Computed values

formula; space group; method; net magnetization [μ_B/atom]
orthorhombic barium lead chromium oxide (BaPbCr₂O₅); #29; r2SCAN+U; 0.00